Compound  Space group  Functional  Remark  Heat of formation [eV/atom]
Ba4N2S  Fd-3m  PET-OMAD-S (machine-learned potential)  -  -0.88
As4Nb2Si4TaW  I4mm  PBEsol  -  -0.54
CuIn6Sb2  P-62m  SG4  -  0.03
Hg2P4SiSn  I-4  HSE06  -  -0.06
CuPdRhZr  Pmmm  HSE06  doubtful: it includes the strain energy of another functional's geometry  -0.78
BSSe  P-1  RPA@r2SCAN  -  -0.34
MgSnO3  Cmcm  TPSS  doubtful: it includes the strain energy of another functional's geometry  -2.03
Rb3KNa2Li2Te4  Fmm2  PBEsol  -  -1.00